Computed values

Compound, Space group, Case, Theory, Remark, Electronic DOS in a window of about ±0.2 eV centered on the Fermi energy [states/eV per atom]
CaZn2GaSi, I-4m2, "(1 0 0) slab, 6.0 Å thick film", HSE06, doubtful, 0.301
Ag8In3, C2/m, "(1 0 0) slab, 9.0 Å thick film", r2SCAN, doubtful, 0.406